Simulation summary

crystal & symmetry & system & theory & result \\
\hline
CdPb3S4 (cadmium lead sulfide) & Pm-3m & - & PBEsol & density of states within about 0.4 eV of the Fermi level 0.117 states/eV per atom; shear modulus (Hill average) 31.67 GPa; Young's modulus (Hill average) 81.36 GPa; highest zone-centre vibration of the computed cell 153.3 cm⁻¹; Poisson's ratio (Hill average) 0.284; longitudinal speed of sound in a polycrystal 3.776 km/s \\
MoP & P-6m2 & - & LAK & density of states within about 0.4 eV of the Fermi level 0.379 states/eV per atom \\
Sc2PdPtZn & Cm & - & rev-vdW-DF2 & density of states within about 0.4 eV of the Fermi level 0.671 states/eV per atom \\
intermetallic RhCdIn & Imma & - & r2SCAN+rVV10 & density of states within about 0.4 eV of the Fermi level 0.333 states/eV per atom; energy of mixing from RhIn2 and RhCd2 in the I4/mcm structure -54.01 meV/atom \\
Al5InAs6 (aluminum indium arsenide) & P-31m & - & MS1 & density of states within about 0.4 eV of the Fermi level 0.296 states/eV per atom; energy of mixing from AlAs and InAs in the P63/mmc structure 33.03 meV/atom \\
Ta5NbS6 (tantalum niobium sulfide) & P-31m & - & r2SCAN & density of states within about 0.4 eV of the Fermi level 0.554 states/eV per atom; highest zone-centre vibration of the computed cell 375.1 cm⁻¹; energy of mixing from NbS and TaS in the P63/mmc structure -1.915 meV/atom \\
ThCr2Si2-type GdIr2Si2 & - & biaxially strained by +2% in the (001) plane & HSE06 & density of states within about 0.4 eV of the Fermi level 0.247 states/eV per atom; largest spin moment on one atom 7.138 μB; energy relative to the unstrained cell 16.73 meV/atom; mean in-plane stress, positive in tension 7.843 GPa \\
Y4HfZrN6 (yttrium hafnium zirconium nitride) & C2/m & biaxially strained by -2.4% in the (001) plane & r2SCAN+SOC & density of states within about 0.4 eV of the Fermi level 0.182 states/eV per atom; energy relative to the unstrained cell 22.43 meV/atom; mean in-plane stress, positive in tension -11.47 GPa \\
PdAgO2 (palladium silver oxide) & Pmmm & - & r2SCAN & density of states within about 0.4 eV of the Fermi level 0.396 states/eV per atom \\
YGa2 & P63/mmc & on the lattice of CaGa2 & PBEsol & density of states within about 0.4 eV of the Fermi level 0.436 states/eV per atom; highest zone-centre vibration of the computed cell 215.8 cm⁻¹; Drude plasma energy (mean over directions) 4.985 eV; Drude plasma energy (in the basal plane) 4.691 eV; Drude plasma energy (along c) 5.527 eV; resistivity times mean free path, ρλ (mean over directions) 14.28 10⁻¹⁶ Ω m² \\
intermetallic TaAu4 & I4/mmm & - & HSE06 & density of states within about 0.4 eV of the Fermi level 0.360 states/eV per atom \\
ZnGa3N4 (zinc gallium nitride) & P-43m & - & HSE06 & density of states within about 0.4 eV of the Fermi level 0.388 states/eV per atom; highest zone-centre vibration of the computed cell 681.2 cm⁻¹; energy of mixing from ZnN and GaN in the F-43m structure 24.32 meV/atom \\
Cd6SeTe3S2 & C2 & - & LDA & density of states within about 0.4 eV of the Fermi level 0.224 states/eV per atom \\
Y6In2GaP3 & C2/m & +0.5% biaxial strain in the (010) plane & PBEsol & density of states within about 0.4 eV of the Fermi level 0.498 states/eV per atom; energy relative to the unstrained cell 0.526 meV/atom; mean in-plane stress, positive in tension 0.624 GPa \\
Mo3ZrSe8 & P-3m1 & on the lattice of Hf3ZrSe8 & r2SCAN+rVV10 & density of states within about 0.4 eV of the Fermi level 0.503 states/eV per atom; spin polarisation near the Fermi level 90.39 %; largest spin moment on one atom 1.936 μB \\
BaMn2As2O & P4/mmm & - & WC & density of states within about 0.4 eV of the Fermi level 0.537 states/eV per atom; spin polarisation near the Fermi level -28.76 %; largest spin moment on one atom 3.266 μB \\